optB88-vdW//rev-vdW-DF2 predicts that CH2CHCH* + O* → CHCHCH* + OH* on Rh(211) (remark: not checked against measurements) has a reaction energy at infinite separation of the adsorbed species of -0.34 eV.
HSE06 gives a pair made of a substitutional B dopant and a Co interstitial in Si (charge 0, spin 1, about C3v symmetry, nucleus: Co with 1 B at 2.17 Å and 9 Si at 2.44 to 2.79 Å, part of the defect and with the most spin) (remark: transition-metal guests' couplings missed their lab check; the orbital term is left out, and may be large) an A_iso(⁵⁹Co) of -129 MHz and an axial part (A∥ − A_iso)/2 of the ⁵⁹Co hyperfine coupling of 5.96 MHz.
r2SCAN predicts that Zn substitution for Ti at the (011) TB of C54 TiSi2 (substituting on the most compressed Ti site, one solute atom per 1.13 nm², with a the shortest axis and c the longest) (remark: not checked against measurements) has a segregation energy E_seg (zero: solute substituting in bulk TiSi2, negative: bound) of 0.12 eV.
HSE06 on r²SCAN geometries predicts that Se-doped GaAs (F-43m, 6.9×10²⁰ cm⁻³, 3.12% of As sites substituted) (regularly spaced neutral dopants, constrained to the pristine r2SCAN cell, no SO coupling) (remark: not checked against measurements) has a shift of the valence band maximum on doping, referenced to the host atomic cores of -0.075 eV, a spectral weight retained by the valence band edge of 99 %, a Se contribution to the valence band maximum of 1.6 %, a ΔE_CBM (doped minus undoped, host cores aligned) of -0.127 eV, a spectral weight PKm(k) of the conduction band edge state of 91 % and a Se character of the CBM of 2.8 %.
LAK on r²SCAN geometries predicts that an In atom (bonded to 5 O; 2.75 Å from the defect) at interstitial H (charge -1; as a hydroxyl; nearest metals Zn at 2.5 Å, In at 2.7 Å, In at 2.7 Å, In at 2.9 Å and Ga at 3.1 Å) in amorphous In-Ga-Zn-O (In:Ga:Zn = 4:2:3) (remark: such values missed their lab check, which had only other elements; a learned potential made the glass; it may ionize in a larger cell; metals trap two of the electrons, and in HSE06 such forms are almost never as stable as charge +1) has a quadrupole coupling constant C_Q of ¹¹⁵In of 215 MHz.
PBEsol gives the step along [010] on the (100) surface of Ir in Fm-3m (not reconstructed, height of one monolayer) (remark: not checked against measurements; not resolved from the numerical error) an A in the step energy per length β(w) = β0 + A/w² (w = terrace width) of 298 meV Å.
RPBE//r²SCAN+rVV10 predicts that the reaction SiH2Cl2(g) → SiHCl2* + H* (dissociative adsorption; SiHCl2 goes to the Ge atom and H to the Si atom) at the two atoms of one dimer (bare Ge and bare Si) on clean Ge(001)-2×1 (2.56 nm² cell) (remark: not checked against measurements) has a pre-reaction adsorption energy, negative when bound of 0.40 eV and a reaction energy with the separated reactants as the zero of energy, to the product of -1.07 eV.
B3LYP-D4/C-PCM with no outer waters gives [Ni(H2O)6]³⁺(aq) (spin-1/2 octahedral complex) a highest harmonic vibrational frequency of 3789 cm^-1.
PBEsol predicts that C diffusion along the Σ3(112)[1-10] symmetric tilt GB in bcc Mo (remark: the same calculation in r2SCAN missed its lab check) has an energy of substitutional C above the most favourable C configuration there of 2.23 eV and an interstitial C energy relative to the most stable C site there of 0.00 eV.
r2SCAN gives Pca2₁ Hf0.5Zr0.5O2 (single-domain (101) epitaxial film at -2% in-plane biaxial strain, single Hf16Zr16O64 SQS, 1 ∥ long axis, 3 ∥ polarization defined relative to the fluorite phase) (remark: not checked against measurements) an elastic modulus C44 of 98 GPa, an elastic modulus C55 of 97 GPa and an elastic modulus C66 of 142 GPa.
ωB97X-D3(BJ) predicts that the gas-phase protolysis ScBr3 + HCOOH → Sc(HCOO)Br2 + HBr has a ΔS‡(298 K, 1 bar) relative to separated reactants on the singlet surface of -159.6 J/(mol K) and a ZPVE term in the enthalpy barrier for the singlet channel with respect to infinitely separated reactants of -10.9 kJ/mol.
PBE0-D3(BJ)//ωB97X-D3(BJ) predicts that the gas-phase dissociative ionization e⁻ + GaMe(nBu) → GaMe⁺ + nBu + 2 e⁻ (remark: not checked against measurements) has an Eth (thermochemical, 0 K) of 8.99 eV.
DD-r²SCAN gives a Pd-on-Si substitution in 4H-SiC (h configuration on the Si sublattice, M(q = -1) = 3 μ_B, M(q = -2) = 2 μ_B) (remark: such barriers missed their lab check, and real ones can be far lower) a Marcus barrier for electron capture in charge state -1 of 0.24 eV.
rev-vdW-DF2 predicts that AlH3(N(CH3)3) adsorbed on Al-terminated θ-CuAl2(001) precovered with 21.9 Cu per nm² (supercell area of 1.46 nm²) (remark: the surface itself rearranges; the layer rearranges into a lower form than its reference; an adsorbed state may be short-lived; it may split as it lands; the layer has a lower arrangement that the search missed; the layer is metastable) has a net adsorbate charge (Bader partitioning of the electron density) of 0.34 e, a work function change upon adsorption, ΔΦ of -1.20 eV and a highest harmonic vibrational frequency of the adsorbate of 3049 cm^-1.
r²SCAN+rVV10 gives monoclinic (P21/c) ZrO2 with Sn on 6.25% of the cation sites and uncompensated vacancies on 1.56% of the O sites (stress-free, one quasi-random Zr30Sn2O63 cell) (remark: not checked against measurements) a mean strain-clamped static permittivity, electronic plus ionic of 20.4, an average high-frequency dielectric constant ε∞ of 5.00, a minimum principal static dielectric constant (clamped, constant strain) of 16.7, a second-largest principal static permittivity at constant strain of 21.3 and a highest principal component of the static clamped-strain permittivity of 23.2.
r²SCAN-D4//ωB97X-D3(BJ) predicts that the gas-phase dissociative electron attachment e⁻ + dmbd → CH3CCH2⁻ + CH3CCH2 (parent molecule: 2,3-dimethyl-1,3-butadiene) (remark: not checked against measurements) has an Eth (thermochemical, 0 K) of 3.80 eV.